Relaxed structures from a DFT study of interstitial C next to interstitial F in SiC (P63mc)

They can include metastable forms and reference structures, such as a clean host or a free molecule. Learned potentials proposed many of the starting structures, and made any amorphous part.

A periodic cell (C201FSi200, charge -3), relaxed in HSE06:
402
Lattice="15.3642 0 0 -7.6821 13.3058 0 0 0 20.1129" pbc="T T T"
Si -0.002 0.004 0.003
Si 3.074 0.004 0.003
Si 6.148 0.003 0.003
Si 12.288 0.003 0.003
Si -1.539 2.665 0.002
Si 1.536 2.665 0.004
Si 4.611 2.665 0.002
Si -0.001 5.326 0
Si 3.073 5.326 0
Si 1.536 7.985 0.001
Si -6.146 10.647 -0.001
Si -3.071 10.647 0
Si 0 10.645 0.002
Si 3.071 10.645 0.002
Si 6.143 10.647 0
C -0.001 0.007 1.885
C 3.073 0.007 1.885
C 6.147 0.003 1.884
C 12.289 0.003 1.884
C -1.538 2.666 1.882
C 1.536 2.666 1.887
C 4.61 2.666 1.882
C 7.682 2.661 1.868
C 10.754 2.661 1.868
C -3.06 5.336 1.852
C 0.001 5.327 1.882
C 3.071 5.327 1.882
C 6.132 5.336 1.852
C 9.218 5.337 1.863
C -4.601 7.999 1.859
C -1.535 7.989 1.881
C 1.536 7.986 1.885
C 4.607 7.989 1.881
C 7.672 7.999 1.859
C 0 10.645 1.885
C 3.072 10.645 1.885
C -6.146 10.653 1.878
C -3.07 10.652 1.881
C 6.142 10.652 1.881
C 1.536 13.299 1.871
Si -0.004 1.782 2.521
Si 3.076 1.782 2.521
Si 6.15 1.781 2.524
Si 9.218 1.768 2.51
Si 12.286 1.781 2.524
Si -1.541 4.442 2.515
Si 1.536 4.441 2.518
Si 4.612 4.442 2.515
Si 7.666 4.446 2.486
Si 10.771 4.447 2.486
Si -3.077 7.102 2.511
Si -0.002 7.1 2.517
Si 3.074 7.1 2.517
Si 6.149 7.102 2.511
Si 9.218 7.127 2.488
Si -4.609 9.766 2.513
Si -1.538 9.761 2.518
Si 1.536 9.759 2.519
Si 4.61 9.761 2.518
Si 7.681 9.766 2.513
Si -6.146 12.426 2.517
Si -3.071 12.425 2.517
Si 0.001 12.421 2.519
Si 3.071 12.421 2.519
Si 6.143 12.425 2.517
C 7.624 4.463 4.325
C 10.812 4.463 4.325
C 9.218 7.17 4.334
C 9.218 1.723 4.372
C -0.003 1.784 4.409
C 3.075 1.784 4.409
C 6.147 1.774 4.405
C 12.289 1.774 4.405
C -1.532 4.441 4.402
C 1.536 4.442 4.406
C 4.604 4.441 4.402
C -3.074 7.112 4.4
C -0.002 7.1 4.406
C 3.074 7.1 4.406
C 6.145 7.112 4.4
C -4.606 9.781 4.396
C -1.539 9.761 4.407
C 1.536 9.756 4.409
C 4.611 9.761 4.407
C 7.678 9.781 4.396
C -6.146 12.433 4.404
C -3.073 12.427 4.402
C -0.004 12.409 4.409
C 3.076 12.409 4.409
C 6.145 12.427 4.402
Si -0.003 0.009 5.029
Si 3.075 0.009 5.029
Si 6.146 0.005 5.032
Si 12.29 0.005 5.032
Si 1.536 2.667 5.031
Si 4.624 2.667 5.035
Si 13.813 2.667 5.035
Si -0.005 5.322 5.029
Si 3.077 5.322 5.029
Si 6.155 5.331 5.019
Si 12.281 5.331 5.019
Si 9.218 5.374 4.959
Si -4.616 8.003 5.035
Si -1.545 7.986 5.033
Si 1.536 7.981 5.031
Si 4.617 7.986 5.033
Si 7.688 8.003 5.035
Si -0.004 10.641 5.034
Si 3.076 10.641 5.034
Si -6.146 10.656 5.027
Si -3.076 10.656 5.031
Si 6.148 10.656 5.031
Si 1.536 13.295 5.035
Si 7.709 2.674 5.053
Si 10.728 2.673 5.053
F 9.218 3.68 5.789
C 9.218 5.882 6.699
C 0 0.011 6.915
C 3.072 0.011 6.915
C 1.536 2.667 6.917
C 4.617 2.664 6.923
C 13.819 2.664 6.923
C -0.007 5.321 6.914
C 3.079 5.321 6.914
C 6.172 5.31 6.904
C 12.264 5.31 6.904
C -1.538 7.981 6.917
C 1.536 7.974 6.916
C 4.61 7.981 6.917
C -4.558 8.091 6.911
C 7.63 8.091 6.911
C -0.004 10.625 6.92
C 3.076 10.625 6.92
C -6.146 10.672 6.911
C -3.065 10.669 6.912
C 6.137 10.669 6.912
C -1.56 13.257 6.915
C 1.536 13.261 6.93
C 4.632 13.257 6.915
C 7.6 2.5 6.962
C 10.837 2.5 6.962
Si 1.536 0.893 7.54
Si 4.616 0.887 7.542
Si 13.82 0.887 7.542
Si -0.011 3.545 7.541
Si 3.083 3.545 7.541
Si -1.564 6.197 7.538
Si 1.536 6.2 7.542
Si 4.636 6.197 7.538
Si 7.678 6.287 7.538
Si 10.758 6.286 7.539
Si -3.061 8.912 7.544
Si -0.004 8.854 7.544
Si 3.076 8.854 7.544
Si 6.133 8.912 7.544
Si 9.218 8.889 7.534
Si -4.607 11.541 7.539
Si -1.544 11.517 7.546
Si 1.536 11.503 7.548
Si 4.616 11.517 7.546
Si 7.679 11.541 7.539
Si 7.644 0.799 7.569
Si 10.793 0.799 7.568
Si 6.191 3.533 7.569
Si 12.245 3.533 7.569
Si 9.218 3.204 7.696
C 9.22 4.913 7.814
C 1.536 0.887 9.436
C 4.612 0.882 9.441
C 13.824 0.882 9.441
C -0.004 3.543 9.437
C 3.076 3.543 9.437
C -1.534 6.201 9.433
C 1.536 6.2 9.436
C 4.606 6.201 9.433
C 7.622 6.287 9.443
C 10.814 6.288 9.444
C -3.062 8.891 9.44
C 0 8.856 9.438
C 3.072 8.856 9.438
C 6.134 8.891 9.44
C 9.218 8.885 9.44
C -4.608 11.537 9.436
C -1.541 11.514 9.443
C 1.536 11.502 9.443
C 4.613 11.514 9.443
C 7.68 11.537 9.436
C 7.661 0.816 9.464
C 10.775 0.816 9.464
C 6.164 3.541 9.463
C 12.272 3.541 9.463
C 9.218 3.305 9.602
Si 9.218 5.243 9.671
Si -0.006 5.318 10.05
Si 3.078 5.318 10.05
Si -1.545 7.976 10.05
Si 4.617 7.976 10.05
Si -0.002 0.001 10.054
Si 3.074 0.001 10.054
Si 7.666 2.585 10.121
Si 10.77 2.584 10.121
Si 1.536 2.661 10.053
Si 4.622 2.662 10.057
Si 13.814 2.662 10.057
Si 6.166 5.335 10.053
Si 12.27 5.335 10.053
Si -4.603 8 10.067
Si 1.536 7.973 10.053
Si 7.675 8 10.067
Si -6.146 10.646 10.051
Si -3.074 10.642 10.059
Si -0.004 10.629 10.057
Si 3.076 10.629 10.057
Si 6.146 10.642 10.059
Si -1.547 13.276 10.07
Si 1.536 13.276 10.069
Si 4.619 13.276 10.07
C 1.536 2.658 11.944
C -0.002 5.317 11.942
C 3.074 5.317 11.942
C 6.148 5.318 11.946
C 9.218 5.303 11.891
C 12.289 5.318 11.946
C -1.54 7.977 11.943
C 1.536 7.976 11.943
C 4.611 7.977 11.943
C -6.146 10.649 11.946
C -0.003 10.635 11.948
C 3.075 10.635 11.948
C -7.681 13.304 11.947
C -4.611 13.304 11.947
C 7.657 2.63 11.998
C 10.779 2.629 11.998
C 4.606 2.654 11.951
C 13.83 2.654 11.951
C -4.613 7.992 11.956
C 7.685 7.992 11.956
C -3.079 10.642 11.951
C 6.151 10.642 11.951
C -1.548 13.292 11.961
C 1.536 13.29 11.959
C 4.62 13.292 11.961
Si 7.71 4.437 12.541
Si 10.727 4.437 12.541
Si 9.218 7.052 12.532
Si 0 1.773 12.57
Si 3.072 1.773 12.57
Si 6.133 1.762 12.596
Si 9.218 1.765 12.583
Si 12.303 1.762 12.596
Si -1.546 4.432 12.567
Si 1.536 4.433 12.566
Si 4.618 4.432 12.566
Si -3.084 7.09 12.563
Si -0.004 7.091 12.565
Si 3.076 7.091 12.565
Si 6.156 7.09 12.563
Si -4.616 9.752 12.575
Si -1.542 9.75 12.568
Si 1.536 9.75 12.569
Si 4.614 9.75 12.568
Si 7.688 9.752 12.575
Si -6.146 12.417 12.571
Si -3.079 12.411 12.578
Si -0.004 12.41 12.576
Si 3.076 12.41 12.576
Si 6.151 12.411 12.578
C 0.002 1.772 14.466
C 3.07 1.772 14.466
C 6.134 1.763 14.484
C 9.218 1.764 14.477
C 12.302 1.763 14.484
C -1.536 4.431 14.464
C 1.536 4.433 14.461
C 4.608 4.431 14.464
C 7.68 4.429 14.458
C 10.756 4.429 14.458
C -3.074 7.094 14.461
C -0.001 7.093 14.461
C 3.073 7.093 14.461
C 6.146 7.094 14.461
C 9.218 7.092 14.451
C -4.612 9.759 14.469
C -1.539 9.754 14.464
C 1.536 9.753 14.464
C 4.611 9.754 14.464
C 7.684 9.759 14.469
C -6.146 12.419 14.467
C -3.078 12.415 14.471
C -0.003 12.413 14.471
C 3.075 12.413 14.471
C 6.15 12.414 14.471
Si 0.001 -0.001 15.087
Si 3.071 -0.001 15.087
Si -1.533 2.659 15.088
Si 1.536 2.66 15.084
Si 4.605 2.659 15.088
Si 7.679 2.66 15.079
Si 10.757 2.66 15.079
Si -0.002 5.318 15.079
Si 3.074 5.318 15.079
Si 6.151 5.317 15.074
Si 9.218 5.317 15.066
Si 12.285 5.317 15.074
Si -1.541 7.979 15.078
Si 1.536 7.979 15.08
Si 4.612 7.979 15.078
Si 7.688 7.977 15.072
Si 10.748 7.977 15.072
Si -6.146 10.644 15.085
Si -3.077 10.641 15.085
Si -0.003 10.64 15.083
Si 3.074 10.64 15.083
Si 6.149 10.641 15.085
Si -1.541 13.3 15.091
Si 1.536 13.301 15.087
Si 4.613 13.3 15.091
C 0 0.001 16.973
C 3.072 0.001 16.973
C -1.534 2.661 16.974
C 1.536 2.662 16.972
C 4.606 2.661 16.974
C 7.681 2.659 16.969
C 10.756 2.659 16.969
C -3.072 5.322 16.964
C 0.001 5.321 16.966
C 3.071 5.321 16.966
C 6.144 5.322 16.964
C 9.218 5.321 16.961
C -4.61 7.984 16.962
C -1.536 7.983 16.964
C 1.536 7.982 16.968
C 4.608 7.983 16.964
C 7.682 7.984 16.962
C -6.146 10.647 16.971
C -3.073 10.645 16.971
C -0.001 10.642 16.97
C 3.073 10.642 16.97
C 6.145 10.645 16.971
C -1.538 13.302 16.976
C 1.536 13.301 16.972
C 4.61 13.302 16.976
Si 1.536 0.888 17.602
Si 4.609 0.888 17.602
Si 7.682 0.886 17.598
Si 10.754 0.886 17.598
Si 13.827 0.888 17.602
Si 0 3.549 17.601
Si 3.072 3.549 17.601
Si 6.146 3.549 17.596
Si 9.218 3.549 17.593
Si 12.29 3.549 17.596
Si -1.536 6.21 17.591
Si 1.536 6.209 17.597
Si 4.608 6.21 17.591
Si 7.683 6.209 17.589
Si 10.753 6.209 17.589
Si -3.073 8.869 17.593
Si -0.001 8.869 17.597
Si 3.073 8.869 17.597
Si 6.145 8.869 17.593
Si 9.218 8.87 17.592
Si -4.609 11.532 17.6
Si -1.536 11.53 17.602
Si 1.536 11.528 17.599
Si 4.608 11.53 17.602
Si 7.681 11.532 17.6
C 1.536 0.89 19.492
C 4.61 0.889 19.492
C 7.682 0.886 19.485
C 10.754 0.886 19.485
C 13.826 0.889 19.492
C 0 3.551 19.491
C 3.072 3.551 19.491
C 6.144 3.551 19.483
C 9.218 3.551 19.481
C 12.292 3.551 19.483
C -1.531 6.215 19.478
C 1.536 6.211 19.488
C 4.603 6.215 19.478
C 7.68 6.215 19.476
C 10.757 6.215 19.476
C -3.069 8.875 19.48
C 0.001 8.872 19.488
C 3.071 8.872 19.488
C 6.14 8.875 19.48
C 9.218 8.875 19.481
C -4.608 11.535 19.49
C -1.535 11.533 19.491
C 1.536 11.528 19.487
C 4.607 11.533 19.491
C 7.68 11.535 19.49
Si 7.683 2.662 20.109
Si 10.753 2.662 20.109
Si -3.068 5.33 20.098
Si 6.14 5.33 20.098
Si 9.218 5.329 20.104
Si -4.605 7.989 20.1
Si -1.536 7.986 20.11
Si 4.608 7.986 20.11
Si 7.677 7.989 20.1
Si 1.536 13.303 20.109

A periodic cell (C201FSi200, charge -1), relaxed in DD-r2SCAN (15.1% exact exchange):
402
Lattice="15.3472 0 0 -7.6736 13.2911 0 0 0 20.0951" pbc="T T T"
Si 0 0 0
Si 3.069 0 0
Si -1.534 2.66 -0.001
Si 1.534 2.66 0.002
Si 4.602 2.66 -0.001
Si 0.001 5.318 0.002
Si 3.068 5.318 0.002
Si -1.534 7.975 0
Si 1.534 7.976 0.001
Si 4.603 7.975 0
Si -6.139 10.632 -0.001
Si -3.069 10.632 -0.001
Si 0 10.633 0
Si 3.068 10.633 0
Si 6.138 10.632 -0.001
C 0.001 0 1.881
C 3.068 0 1.881
C -1.532 2.66 1.878
C 1.534 2.659 1.883
C 4.601 2.66 1.878
C 7.672 2.658 1.874
C 10.744 2.658 1.874
C -3.067 5.318 1.879
C 0 5.318 1.885
C 3.069 5.318 1.885
C 6.136 5.318 1.879
C 9.208 5.319 1.876
C -4.601 7.978 1.875
C -1.534 7.975 1.884
C 1.534 7.975 1.885
C 4.603 7.975 1.884
C 7.67 7.978 1.875
C -6.139 10.632 1.881
C -3.069 10.632 1.881
C 0 10.633 1.883
C 3.069 10.633 1.883
C 6.138 10.632 1.881
C -1.536 13.289 1.878
C 1.534 13.289 1.877
C 4.604 13.289 1.878
Si 0 1.772 2.511
Si 3.069 1.772 2.511
Si 6.135 1.771 2.503
Si 9.208 1.771 2.502
Si 12.282 1.771 2.503
Si -1.535 4.43 2.513
Si 1.534 4.431 2.514
Si 4.604 4.43 2.513
Si 7.671 4.431 2.503
Si 10.745 4.431 2.503
Si -3.07 7.088 2.512
Si 0 7.089 2.515
Si 3.069 7.089 2.515
Si 6.139 7.088 2.512
Si 9.208 7.098 2.496
Si -4.604 9.747 2.51
Si -1.535 9.747 2.513
Si 1.534 9.748 2.514
Si 4.604 9.747 2.513
Si 7.673 9.747 2.51
Si -6.139 12.405 2.511
Si -3.071 12.404 2.508
Si 0 12.406 2.511
Si 3.069 12.406 2.511
Si 6.14 12.404 2.508
C 0.001 1.771 4.397
C 3.068 1.771 4.397
C 6.129 1.768 4.382
C 9.208 1.768 4.382
C 12.287 1.768 4.382
C -1.535 4.43 4.402
C 1.534 4.43 4.403
C 4.604 4.43 4.402
C 7.673 4.431 4.386
C 10.744 4.431 4.386
C -3.07 7.088 4.402
C 0 7.089 4.403
C 3.069 7.089 4.403
C 6.139 7.088 4.402
C 9.208 7.111 4.372
C -4.603 9.749 4.398
C -1.535 9.747 4.401
C 1.534 9.748 4.403
C 4.604 9.747 4.401
C 7.672 9.749 4.398
C -6.139 12.404 4.398
C -3.074 12.403 4.393
C -0.001 12.406 4.398
C 3.07 12.406 4.398
C 6.143 12.403 4.393
Si 0.001 -0.001 5.02
Si 3.068 -0.001 5.02
Si 6.132 0 5.015
Si 9.208 0.003 5.024
Si 12.284 0 5.015
Si 7.667 2.648 5
Si 10.749 2.648 5
Si -1.534 2.655 5.023
Si 1.534 2.655 5.022
Si 4.603 2.655 5.023
Si -0.001 5.315 5.026
Si 3.07 5.315 5.026
Si 6.142 5.312 5.026
Si 9.208 5.345 4.976
Si 12.274 5.312 5.026
Si -4.604 7.979 5.02
Si -1.536 7.975 5.025
Si 1.534 7.976 5.025
Si 4.605 7.975 5.025
Si 7.673 7.979 5.02
Si -6.139 10.633 5.021
Si -3.071 10.635 5.021
Si -0.001 10.636 5.024
Si 3.07 10.636 5.024
Si 6.14 10.635 5.021
C 9.208 5.398 6.821
C 9.208 -0.001 6.907
C 7.668 2.64 6.858
C 10.748 2.64 6.858
C -1.532 2.656 6.902
C 1.534 2.655 6.902
C 4.6 2.656 6.902
C 0.001 5.316 6.908
C 3.068 5.316 6.908
C 6.139 5.311 6.913
C 12.277 5.311 6.913
C -4.6 7.982 6.905
C -1.534 7.976 6.908
C 1.534 7.977 6.907
C 4.603 7.976 6.908
C 7.669 7.982 6.905
C -6.139 10.632 6.904
C -3.071 10.634 6.903
C -0.001 10.635 6.907
C 3.07 10.635 6.907
C 6.14 10.634 6.903
C -7.67 13.288 6.902
C -4.608 13.288 6.902
C -1.548 13.287 6.889
C 4.617 13.287 6.889
Si 9.208 3.655 7.41
Si 1.534 0.884 7.534
Si 4.598 0.887 7.532
Si 7.658 0.89 7.516
Si 10.758 0.89 7.516
Si 13.818 0.887 7.532
Si 0.002 3.54 7.536
Si 3.067 3.54 7.536
Si -1.535 6.201 7.537
Si 1.534 6.205 7.536
Si 4.604 6.201 7.537
Si 7.674 6.199 7.525
Si 10.742 6.199 7.525
Si -3.07 8.865 7.532
Si 0 8.865 7.536
Si 3.069 8.865 7.536
Si 6.139 8.865 7.532
Si 9.208 8.859 7.532
Si -4.606 11.518 7.533
Si -1.539 11.523 7.532
Si 1.534 11.526 7.539
Si 4.608 11.523 7.532
Si 7.674 11.518 7.533
Si 6.147 3.535 7.554
Si 12.269 3.535 7.554
C 8.526 3.769 9.144
C 9.89 3.77 9.144
C 1.534 0.882 9.427
C 4.573 0.878 9.426
C 7.594 0.856 9.387
C 10.822 0.856 9.387
C 13.843 0.878 9.426
C 0.04 3.549 9.426
C 3.029 3.549 9.426
C 5.984 3.539 9.44
C 12.432 3.539 9.44
C -1.52 6.217 9.426
C 1.534 6.214 9.426
C 4.589 6.217 9.426
C 7.642 6.248 9.425
C 10.774 6.248 9.425
C -3.061 8.871 9.425
C 0.003 8.872 9.426
C 3.066 8.872 9.426
C 6.13 8.871 9.425
C 9.208 8.863 9.428
C -4.608 11.513 9.426
C -1.547 11.51 9.424
C 1.534 11.534 9.425
C 4.616 11.51 9.424
C 7.677 11.513 9.426
Si 9.208 0.039 10.039
Si 1.534 2.656 10.05
Si -3.036 5.309 10.046
Si 0.009 5.319 10.045
Si 3.06 5.319 10.045
Si 6.105 5.308 10.046
Si -1.527 7.984 10.045
Si 1.534 7.985 10.045
Si 4.595 7.984 10.045
Si -6.139 10.632 10.047
Si -3.07 10.633 10.047
Si 0.002 10.647 10.045
Si 3.067 10.647 10.045
Si 6.139 10.633 10.047
Si -7.663 13.283 10.049
Si -4.615 13.283 10.049
Si -1.567 13.276 10.039
Si 4.636 13.276 10.039
Si -1.456 2.65 10.057
Si 4.525 2.65 10.057
Si 7.475 2.621 10.121
Si 10.941 2.621 10.121
Si 9.208 5.466 10.053
Si -4.589 8.005 10.053
Si 7.658 8.005 10.053
F 9.208 2.053 10.612
C 6.125 0.001 11.937
C 12.291 0.001 11.937
C -1.494 2.652 11.947
C 1.534 2.655 11.938
C 4.563 2.652 11.947
C -3.052 5.331 11.933
C 0.005 5.32 11.932
C 3.064 5.32 11.932
C 6.121 5.331 11.933
C 9.208 5.294 11.918
C -4.603 7.976 11.937
C -1.53 7.982 11.931
C 1.534 7.982 11.931
C 4.599 7.982 11.931
C 7.672 7.976 11.937
C -3.073 10.63 11.934
C -0.003 10.638 11.932
C 3.072 10.638 11.932
C 6.142 10.63 11.934
C 9.208 10.629 11.935
C -7.667 13.285 11.938
C -4.611 13.285 11.938
C 1.534 13.273 11.95
C 7.555 2.683 12.032
C 10.861 2.683 12.032
Si 9.208 1.797 12.531
Si 0.016 1.766 12.573
Si 3.053 1.766 12.573
Si 6.083 1.768 12.606
Si 12.333 1.768 12.606
Si -1.523 4.428 12.562
Si 1.534 4.429 12.561
Si 4.592 4.428 12.562
Si 7.64 4.436 12.574
Si 10.776 4.436 12.574
Si -3.06 7.094 12.559
Si 0.002 7.093 12.558
Si 3.066 7.093 12.558
Si 6.129 7.094 12.559
Si 9.208 7.086 12.56
Si -4.605 9.747 12.565
Si 7.674 9.747 12.565
Si -1.533 9.752 12.559
Si 1.534 9.756 12.557
Si 4.602 9.752 12.559
Si -6.139 12.399 12.565
Si -3.073 12.402 12.563
Si -0.001 12.411 12.562
Si 3.07 12.411 12.562
Si 6.142 12.402 12.563
C 9.208 7.086 14.448
C 0.007 1.768 14.463
C 3.062 1.768 14.463
C 6.117 1.762 14.485
C 9.208 1.778 14.45
C 12.299 1.762 14.485
C -1.532 4.429 14.456
C 1.534 4.429 14.454
C 4.601 4.429 14.456
C 7.672 4.442 14.463
C 10.744 4.442 14.463
C -3.066 7.091 14.451
C 0.001 7.09 14.45
C 3.068 7.09 14.45
C 6.135 7.091 14.451
C -4.605 9.745 14.454
C -1.534 9.749 14.451
C 4.603 9.749 14.451
C 7.674 9.745 14.454
C 1.534 9.751 14.45
C -6.139 12.4 14.456
C -3.074 12.401 14.456
C -0.005 12.408 14.457
C 3.074 12.408 14.457
C 6.143 12.401 14.456
Si 9.208 0.01 15.065
Si -1.525 2.656 15.086
Si 1.534 2.657 15.08
Si 4.594 2.656 15.086
Si 7.672 2.656 15.067
Si 10.744 2.656 15.067
Si -3.067 5.319 15.075
Si 0.001 5.317 15.072
Si 3.068 5.317 15.072
Si 6.136 5.319 15.075
Si 9.208 5.317 15.078
Si -4.603 7.973 15.069
Si -1.533 7.977 15.07
Si 1.534 7.978 15.069
Si 4.602 7.977 15.07
Si 7.672 7.973 15.069
Si -6.139 10.631 15.075
Si -3.07 10.632 15.073
Si 0 10.638 15.071
Si 3.069 10.638 15.071
Si 6.139 10.632 15.073
Si -7.672 13.287 15.077
Si -4.607 13.287 15.077
Si -1.541 13.286 15.084
Si 4.61 13.286 15.084
C 9.208 0.001 16.955
C -1.529 2.66 16.966
C 1.534 2.66 16.963
C 4.598 2.66 16.966
C 7.671 2.659 16.956
C 10.745 2.659 16.956
C -3.067 5.318 16.959
C 0.001 5.318 16.957
C 3.068 5.318 16.957
C 6.135 5.318 16.959
C 9.208 5.318 16.96
C -4.604 7.973 16.954
C -1.533 7.975 16.955
C 1.534 7.976 16.955
C 4.602 7.975 16.955
C 7.673 7.973 16.954
C -6.139 10.631 16.958
C -3.07 10.632 16.957
C 0 10.633 16.956
C 3.069 10.633 16.956
C 6.139 10.632 16.957
C -7.673 13.29 16.961
C -4.605 13.29 16.961
C -1.537 13.287 16.965
C 4.606 13.287 16.965
Si 1.534 0.886 17.587
Si 4.603 0.886 17.588
Si 7.673 0.886 17.582
Si 10.743 0.886 17.582
Si 13.813 0.886 17.588
Si 0.002 3.547 17.59
Si 3.067 3.547 17.59
Si 6.138 3.545 17.584
Si 9.208 3.543 17.581
Si 12.279 3.545 17.584
Si -1.533 6.204 17.585
Si 1.534 6.205 17.585
Si 4.602 6.204 17.585
Si 7.672 6.202 17.584
Si 10.744 6.202 17.584
Si -3.069 8.86 17.582
Si 0 8.862 17.584
Si 3.068 8.862 17.584
Si 6.138 8.86 17.582
Si 9.208 8.859 17.583
Si -4.604 11.518 17.586
Si -1.535 11.517 17.587
Si 1.534 11.521 17.582
Si 4.604 11.517 17.587
Si 7.673 11.518 17.586
C 1.534 0.887 19.476
C 4.603 0.886 19.476
C 7.673 0.886 19.472
C 10.743 0.886 19.472
C 13.813 0.886 19.476
C 0.002 3.547 19.477
C 3.067 3.547 19.477
C 6.137 3.545 19.473
C 9.208 3.545 19.47
C 12.279 3.546 19.473
C -1.533 6.204 19.474
C 1.534 6.204 19.475
C 4.602 6.204 19.474
C 7.672 6.203 19.472
C 10.744 6.203 19.472
C -3.068 8.86 19.471
C 0 8.861 19.474
C 3.069 8.861 19.474
C 6.137 8.86 19.471
C 9.208 8.86 19.472
C -4.604 11.518 19.474
C -1.535 11.517 19.475
C 1.534 11.518 19.472
C 4.604 11.517 19.475
C 7.673 11.518 19.474
Si 6.139 -0.001 20.093
Si 9.208 -0.001 20.092
Si 12.277 -0.001 20.093
Si 7.673 2.658 20.09
Si 10.743 2.658 20.09
Si -3.068 5.317 20.093
Si 6.137 5.317 20.093
Si 9.208 5.316 20.091
Si -4.602 7.975 20.091
Si 7.671 7.975 20.091
